DFT results

Calculations on NaCo2P2 (sodium cobalt phosphide) (No. 139) with DFT (r2SCAN) yield a phonon-limited resistivity at 300 K along the most conductive direction (r2SCAN) of 14.97 micro-ohm cm, a r2SCAN electrical resistivity anisotropy ratio (max/min) of 5.94, a Ziman resistivity ρe-ph at T = 77 K (r²SCAN) of 2.50 micro-ohm cm, a r2SCAN phonon-limited TCR at 300 K of 0.39 % per K, a τ_Drude (300 K, r2SCAN) of 18.6 fs and an intraband plasma energy at the r2SCAN level of 3.57 eV. Calculations on WGe2 (tungsten germanide) (No. 139) with DFT (r2SCAN) yield a phonon-limited resistivity at 300 K along the most conductive direction (r2SCAN) of 20.68 micro-ohm cm. With DFT (r2SCAN), we obtain for ThScB4 (P6/mmm) a phonon-limited resistivity at 300 K along the most conductive direction (r2SCAN) of 13.24 micro-ohm cm, a r2SCAN electrical resistivity anisotropy ratio (max/min) of 1.23, a Ziman resistivity ρe-ph at T = 77 K (r²SCAN) of 1.09 micro-ohm cm, a r2SCAN phonon-limited TCR at 300 K of 0.49 % per K, a τ_Drude (300 K, r2SCAN) of 20.6 fs and an intraband plasma energy at the r2SCAN level of 4.10 eV. Calculations on CaRu2P2 (calcium ruthenium phosphide) (No. 139) with DFT (r2SCAN) yield a phonon-limited resistivity at 300 K along the most conductive direction (r2SCAN) of 16.57 micro-ohm cm, a r2SCAN electrical resistivity anisotropy ratio (max/min) of 1.32, a Ziman resistivity ρe-ph at T = 77 K (r²SCAN) of 2.86 micro-ohm cm, a r2SCAN phonon-limited TCR at 300 K of 0.38 % per K, a Drude transport lifetime τtr at T = 300 K of 14.1 fs and an intraband plasma energy at the r2SCAN level of 4.20 eV. With DFT (r2SCAN), we obtain for LiYCu2Sb2 (lithium yttrium copper antimonide) (No. 164) a phonon-limited resistivity at 300 K along the most conductive direction (r2SCAN) of 39.99 micro-ohm cm. Calculations on Ba2PtH4 (I4/mmm) with DFT (r2SCAN) yield a phonon-limited resistivity at 300 K along the most conductive direction (r2SCAN) of 26.72 micro-ohm cm. Calculations on intermetallic BaInSn (No. 187) with DFT (r2SCAN) yield a phonon-limited resistivity at 300 K along the most conductive direction (r2SCAN) of 65.14 micro-ohm cm, a r2SCAN electrical resistivity anisotropy ratio (max/min) of 2.41, an electron-phonon resistivity at 77 K in the Ziman approximation of 24.21 micro-ohm cm, a r2SCAN phonon-limited TCR at 300 K of 0.34 % per K, a τ_Drude (300 K, r2SCAN) of 7.4 fs and an intraband plasma energy at the r2SCAN level of 2.48 eV. Calculations on CaH (calcium hydride) (No. 129) with DFT (r2SCAN) yield a phonon-limited resistivity at 300 K along the most conductive direction (r2SCAN) of 8.40 micro-ohm cm. With DFT (r2SCAN), we obtain for ThCo2B2 (I4/mmm) a phonon-limited resistivity at 300 K along the most conductive direction (r2SCAN) of 7.26 micro-ohm cm, a r2SCAN electrical resistivity anisotropy ratio (max/min) of 3.01, a Ziman resistivity ρe-ph at T = 77 K (r²SCAN) of 1.88 micro-ohm cm, a r2SCAN phonon-limited TCR at 300 K of 0.399 % per K, a τ_Drude (300 K, r2SCAN) of 20.0 fs and an intraband plasma energy at the r2SCAN level of 4.32 eV. With DFT (r2SCAN), we obtain for Zr2S (zirconium sulfide) (No. 194) a phonon-limited resistivity at 300 K along the most conductive direction (r2SCAN) of 39.59 micro-ohm cm, a r2SCAN electrical resistivity anisotropy ratio (max/min) of 1.52, a Ziman resistivity ρe-ph at T = 77 K (r²SCAN) of 7.13 micro-ohm cm, a r2SCAN phonon-limited TCR at 300 K of 0.37 % per K, a τ_Drude (300 K, r2SCAN) of 12.9 fs and an intraband plasma energy at the r2SCAN level of 2.72 eV. Calculations on RbPtAs (P213) with DFT (r2SCAN) yield a phonon-limited resistivity at 300 K along the most conductive direction (r2SCAN) of 46.34 micro-ohm cm, a r2SCAN electrical resistivity anisotropy ratio (max/min) of 1, a Ziman resistivity ρe-ph at T = 77 K (r²SCAN) of 8.19 micro-ohm cm, a r2SCAN phonon-limited TCR at 300 K of 0.356 % per K, a τ_Drude (300 K, r2SCAN) of 17.9 fs and an intraband plasma energy at the r2SCAN level of 2.43 eV. Calculations on LaAu2 (P6/mmm) with DFT (r2SCAN) yield a phonon-limited resistivity at 300 K along the most conductive direction (r2SCAN) of 29.24 micro-ohm cm, a r2SCAN electrical resistivity anisotropy ratio (max/min) of 1.38, a Ziman resistivity ρe-ph at T = 77 K (r²SCAN) of 7.45 micro-ohm cm, a r2SCAN phonon-limited TCR at 300 K of 0.339 % per K, a τ_Drude (300 K, r2SCAN) of 6.1 fs and an intraband plasma energy at the r2SCAN level of 4.98 eV.